Computed values

near-interface N-Ga3 dangling bond for Al2SiO5 on GaN(0001), 1.0 Å into the GaN from interface 2, the N face, (000-1), of GaN against Al2SiO5, total charge 0, reaction: N• + H2 → N-H + H by RPBE (remark: one path at one site in one model; not checked against measurements) -> forward barrier 0.22 eV, reverse barrier 0.53 eV, reaction energy (final less initial state) -0.30 eV
dangling bond of N3≡Si• type near the Si3N4 interface with both polar faces of GaN, 5.1 Å into the amorphous Si3N4 from interface 2, the N face, (000-1), of GaN against Si3N4, total charge +1, reaction: Si-H + H on an anion → bare Si + H2 by DFT-HSE06 (remark: one path at one site in one model; the H2 is bound to the site; not checked against measurements) -> forward barrier 2.10 eV, reverse barrier 0.08 eV, reaction energy (final less initial state) 2.02 eV
O vacancy near the interface of SiO2 on polar 4H-SiC surfaces, 0.9 Å into the amorphous SiO2 from interface 1, the Si face, (0001), of 4H-SiC against SiO2, total charge 0, reaction: Si-Si + H2O → Si-OH + H-Si by DFT-HSE06 (remark: one path at one site in one model; the bonds that change differ from those named; an end point may not be fully relaxed; more than one step, with one saddle converged; not checked against measurements) -> forward barrier 2.09 eV, reverse barrier 2.37 eV
a Si dangling bond (backed by two N and one O) near the interface of Si4O5N2 on Si(001), 4.1 Å into the amorphous Si4O5N2 from interface 1, total charge 0, reaction: Si-H + H′2 → Si-H′ + HH′ by DFT-HSE06 (remark: one path at one site in one model; not checked against measurements) -> forward barrier 1.91 eV, reverse barrier 3.01 eV, reaction energy (final less initial state) -1.10 eV
trivalent Si center back-bonded to two Si atoms and one O atom near the interface of Si(001)/SiO2/HfO2, 0.6 Å into the Si from interface 1, the upper (001) face of Si against SiO2, total charge 0, reaction: Si-H + HF → Si-F + H2 by DFT-r2SCAN (remark: one path at one site in one model; not checked against measurements) -> forward barrier 0.76 eV, reverse barrier 2.70 eV, reaction energy (final less initial state) -1.95 eV
pristine In–O bond near the a-SiO2/a-InGaZnO4 interface (structural model 2), 0.4 Å into the amorphous SiO2 from interface 1, total charge 0, reaction: among the atoms of In-O + H2, a step that breaks H-H and forms In-H and O-H by RPBE (remark: one path at one site in one model; a more direct path may be much lower; not checked against measurements) -> forward barrier 1.63 eV, reverse barrier 0.21 eV
non-defect In-O bond near the interface of a-InGaZn4O7 covered by a-HfO2, 0.7 Å into the amorphous InGaZn4O7 from interface 2, total charge 0, reaction: In-O + H2 → In-H + H-O by RPBE (remark: one path at one site in one model; not checked against measurements) -> forward barrier 1.42 eV, reverse barrier 1.11 eV, reaction energy (final less initial state) 0.31 eV
Si3≡C• dangling bond near the Al2O3/4H-SiC(0001) interface, 1.0 Å into the 4H-SiC from interface 2, the C face, (000-1), of 4H-SiC against Al2O3, total charge +1, reaction: among the atoms of C-H + H on an anion, a step that breaks C-H, O-Al and O-H and forms C-H, O-H and Al-O by DFT-HSE06 (remark: one path at one site in one model; a more direct path may be much lower; not checked against measurements) -> forward barrier 1.77 eV, reverse barrier 1.25 eV
a regular Al-O bond near the interface of amorphous Al2O3 on bixbyite In2O3(001), 2.8 Å into the amorphous Al2O3 from interface 1, total charge 0, reaction: Al-O + H2 → Al-H + H-O by HISS (remark: one path at one site in one model; the bonds that change differ from those named; not checked against measurements) -> forward barrier 0.99 eV, reverse barrier 0.84 eV, reaction energy (final less initial state) 0.15 eV
near-interface regular oxygen atom, a-Al2O3 on a-InGaZnO4, 0.6 Å into the amorphous Al2O3 from interface 1, total charge +1, reaction: O-H → H on another O, sought towards the channel's middle by DFT-r2SCAN (remark: one path at one site in one model; not checked against measurements) -> forward barrier 0.49 eV, reverse barrier 1.65 eV, reaction energy (final less initial state) -1.16 eV
germanium dangling bond with two Si back-bonds and one Ge back-bond near the SiO2/Si0.5Ge0.5(001) interface, Si0.5Ge0.5 relaxed, 0.5 Å into the Si0.5Ge0.5 from interface 2, total charge 0, reaction: Ge• + H2 → Ge-H + H by HISS (remark: one path at one site in one model; the released atom ends up bonded, not free; the same calculation in HSE06 missed its lab check) -> forward barrier 1.40 eV
a Si dangling bond (backed by two Si and one O) near the interface of HfO2 on Si(001), 0.6 Å into the Si from interface 2, the lower (001) face of Si against HfO2, total charge 0, reaction: Si• + H2 → Si-H + H by DFT-HSE06 (remark: one path at one site in one model; the released atom ends up bonded, not free; this method missed its lab check) -> forward barrier 0.73 eV, reverse barrier 0.74 eV, reaction energy (final less initial state) -0.01 eV
S vacancy near the a-Al2O3/monolayer-MoS2 interface, 1.5 Å into the monolayer MoS2 from interface 1, total charge 0, reaction: the S vacancy + H2 → 2 H on its cations by r2SCAN+rVV10 (remark: one path at one site in one model; a lower spin state wasn't relaxed; not checked against measurements) -> forward barrier 0.67 eV, reverse barrier 0.93 eV
dangling bond of N3≡Ga• type near the Si3N4 interface with both polar faces of Al0.25Ga0.75N, 0.6 Å into the Al0.25Ga0.75N from interface 1, the metal face, (0001), of Al0.25Ga0.75N against Si3N4, total charge 0, reaction: Ga-H + HF → Ga-F + H2 by DFT-HSE06 (remark: one path at one site in one model; the bonds that change differ from those named; the start was held apart, and is no minimum; a doubtful saddle; no saddle lies above both ends; not checked against measurements) -> forward barrier 0.00 eV
oxygen vacancy near the a-HfO2/a-In2O3 interface, 0.7 Å into the amorphous HfO2 from interface 2, total charge +1, reaction: H in the O vacancy → the vacancy + H on a nearby anion by DFT-r2SCAN (remark: one path at one site in one model; may include a change elsewhere in the stack; not checked against measurements) -> forward barrier 1.92 eV
an O vacancy near the interface of amorphous Al2O3 on amorphous InGa3Zn2O8, 5.1 Å into the amorphous Al2O3 from interface 2, total charge +2, reaction: H in the O vacancy + H on a nearby anion → the vacancy + H2 by DFT-HSE06 (remark: one path at one site in one model; the H2 is bound to the site; the reactants have a lower arrangement; not checked against measurements) -> forward barrier 0.74 eV, reaction energy (final less initial state) 0.68 eV